DFT results

Crystal	Space group	Theory	CBM effective mass [m_0]
C<sub>11</sub>H<sub>14</sub>O<sub>8</sub>	P2<sub>1</sub>	r2SCAN+rVV10	5.80
Tl<sub>2</sub>CeTmSe<sub>4</sub>	P2/m	r2SCAN+rVV10	5.80
K<sub>2</sub>NaAg<sub>3</sub>(CN)<sub>6</sub>	P-31m	r²SCAN	0.66
Rb3K3HgF8	R-3m	r²SCAN	0.93
BaBe<sub>2</sub>MnCl<sub>8</sub>	R-3	r2SCAN+U	7.70
MnSc<sub>2</sub>S<sub>4</sub>	C2/m	r²SCAN	0.82
HfZrON<sub>2</sub>	I4mm	r²SCAN	0.39
LiRhF5	C2/c	r²SCAN	17.00
SbSiSe3	R-3	r2SCAN+rVV10	0.20
C<sub>17</sub>H<sub>13</sub>NO<sub>4</sub>Ti	P2<sub>1</sub>	r2SCAN+rVV10	3.60
Pa<sub>2</sub>IBr<sub>8</sub>	C2/m	r2SCAN+rVV10	3.80
Ag<sub>2</sub>SeCl	P2<sub>1</sub>/c	r²SCAN	0.88
ScInS<sub>2</sub>	R-3m	r²SCAN	0.86
BaTiF<sub>6</sub>	R-3	r²SCAN	33.00
C<sub>3</sub>H<sub>16</sub>As<sub>2</sub>N<sub>2</sub>O<sub>8</sub>	C2/c	r2SCAN+rVV10	0.83
Ra<sub>2</sub>LaNbO<sub>6</sub>	C2/m	r²SCAN	0.78
K<sub>4</sub>Li<sub>2</sub>TiGe<sub>4</sub>O<sub>13</sub>	P4nc	r²SCAN	0.76
C<sub>18</sub>H<sub>13</sub>Cl<sub>2</sub>NO<sub>3</sub>	P-1	r2SCAN+rVV10	5.60
CsK2MnH6	No. 139	r²SCAN	0.99
Sr<sub>4</sub>Tc<sub>3</sub>O<sub>10</sub>	I4/mmm	r²SCAN	1.80
SrLa<sub>2</sub>H<sub>8</sub>	Immm	r²SCAN	1.10
Fr<sub>2</sub>RbAsI<sub>6</sub>	Fm-3m	r2SCAN+rVV10	0.45
CsRh(HF<sub>2</sub>)F<sub>4</sub>	P-1	r²SCAN	30.00
KSrPO<sub>4</sub>	Pnma	r²SCAN	0.48
InGaF4	Cmcm	r²SCAN	0.56
Na<sub>3</sub>AlV<sub>2</sub>O<sub>8</sub>	P-3m1	r²SCAN	7.10
CdSn<sub>2</sub>O<sub>2</sub>IBr	Cm	r2SCAN+rVV10	0.41
PdSeF<sub>6</sub>	R-3	r²SCAN	7.40
Na3TlY2O6	C2/m	r²SCAN	0.55
K<sub>2</sub>Li<sub>2</sub>P<sub>2</sub>O<sub>7</sub>	C2/c	r²SCAN	0.58
KYZnBr6	No. 163	r2SCAN+rVV10	1.30
C<sub>10</sub>H<sub>8</sub>N<sub>2</sub>O<sub>7</sub>P<sub>2</sub>Sn<sub>3</sub>	P-1	r2SCAN+rVV10	4.00